DFT results

At the r²SCAN level, orthorhombic AlCo$_{2}$La$_{2}$ (space group Cmmm) shows a resistivity times mean free path along worst axis of 38.4 ×10⁻¹⁶ Ω m².

According to r²SCAN, tetragonal NiSrSi$_{3}$ (space group I4mm) has a resistivity times mean free path along worst axis of 21.8 ×10⁻¹⁶ Ω m².

According to r2SCAN+rVV10, Au2InTe4 (space group I41/amd) has a resistivity times mean free path along worst axis of 224 ×10⁻¹⁶ Ω m².

According to r²SCAN, tetragonal PdSc$_{2}$Ge$_{2}$ (space group P4/mbm) has a resistivity times mean free path along worst axis of 23.2 ×10⁻¹⁶ Ω m².